Computed values

[harmonic transition-state theory on RPBE//rev-vdW-DF2] the reaction Si(CH3)(OH)* → SiCH3* + OH* on Mo(110): log10 k_fwd (s⁻¹) at 200 °C = 11.1, log10 k_fwd (s⁻¹) at 300 °C = 11.5, log10 k_fwd (s⁻¹) at 400 °C = 11.7, lg(k_rev/s⁻¹) at 300 °C, site-normalised, unit coverages = 4.6
[harmonic transition-state theory on r2SCAN+rVV10//rev-vdW-DF2] reaction Ru(acac)3* + H* → Ru(acac)2* + Hacac* on Ru(0001) precovered with 7.5 H per nm², 1.59 nm² cell, Hacac: acetylacetone (enol), acac: acetylacetonate (remark: the same calculation in rev-vdW-DF2 missed its lab check on clean surfaces' barriers; the barrier may be too low, as DFT didn't follow the whole path; DFT didn't follow the whole path; may be too fast, as any rise to the separated fragments isn't counted): common logarithm of the rate constant of the forward reaction in s⁻¹ per site, at 200 °C and unit coverages = -0.3, common logarithm of the rate constant of the forward reaction in s⁻¹ per site, at 300 °C and unit coverages = 2.1, common logarithm of the rate constant of the forward reaction in s⁻¹ per site, at 400 °C and unit coverages = 3.7
[harmonic transition-state theory on optB88-vdW//rev-vdW-DF2] the reaction MoF2* + H* → MoF* + HF* on Mo/N-terminated β-Mo2N(001) (remark: the same calculation in rev-vdW-DF2 missed its lab check on barriers): common logarithm of the rate constant of the forward reaction in s⁻¹ per site, at 200 °C and unit coverages = -6.1, common logarithm of the rate constant of the forward reaction in s⁻¹ per site, at 300 °C and unit coverages = -2.5, common logarithm of the rate constant of the forward reaction in s⁻¹ per site, at 400 °C and unit coverages = 0.1, lg(k_rev/s⁻¹) at 300 °C, site-normalised, unit coverages = 11.7
[harmonic transition-state theory on rev-vdW-DF2] surface reaction AlH(ads) → Al(ads) + H(ads) on Rh(111) (remark: this method missed its lab check on barriers; an earlier saddle may be higher): log10 k_fwd (s⁻¹) at 200 °C = 12.2, log10 k_fwd (s⁻¹) at 300 °C = 12.4, log10 k_fwd (s⁻¹) at 400 °C = 12.5, lg(k_rev/s⁻¹) at 300 °C, site-normalised, unit coverages = 11.1
[harmonic transition-state theory on optB88-vdW//rev-vdW-DF2] loss of one H atom from adsorbed CH2N to the Ni(111) surface, leaving HCN* and H* (remark: the same calculation in rev-vdW-DF2 missed its lab check on barriers): log10 k_fwd (s⁻¹) at 200 °C = 4.5, log10 k_fwd (s⁻¹) at 300 °C = 6.0, log10 k_fwd (s⁻¹) at 400 °C = 7.1, lg(k_rev/s⁻¹) at 300 °C, site-normalised, unit coverages = 4.7
[harmonic transition-state theory on rev-vdW-DF2] the reaction Al(C2H5)F* → AlF* + C2H5* on Al-terminated RuAl(100) (remark: this method missed its lab check on barriers): log10 k_fwd (s⁻¹) at 200 °C = 7.7, log10 k_fwd (s⁻¹) at 300 °C = 8.6, log10 k_fwd (s⁻¹) at 400 °C = 9.2, lg(k_rev/s⁻¹) at 300 °C, site-normalised, unit coverages = 10.8
[harmonic transition-state theory on rev-vdW-DF2] AlH(CH3)2(ads) → Al(CH3)2(ads) + H(ads) on Al-terminated θ-phase CuAl2(001) (remark: this method missed its lab check on barriers): log10 k_fwd (s⁻¹) at 200 °C = 8.0, log10 k_fwd (s⁻¹) at 300 °C = 8.8, log10 k_fwd (s⁻¹) at 400 °C = 9.4, lg(k_rev/s⁻¹) at 300 °C, site-normalised, unit coverages = 13.1, log10 of the reaction probability per gas-surface collision at 300 °C = 0.0
[harmonic transition-state theory on rev-vdW-DF2] the reaction SiBr3Cl* → SiBr3* + Cl* on Si-terminated tetragonal WSi2(112) (remark: this method missed its lab check on barriers): log10 k_fwd (s⁻¹) at 200 °C = 7.2, log10 k_fwd (s⁻¹) at 300 °C = 8.3, log10 k_fwd (s⁻¹) at 400 °C = 9.1, lg(k_rev/s⁻¹) at 300 °C, site-normalised, unit coverages = -6.0, log10 of the reaction probability per gas-surface collision at 300 °C = -4.5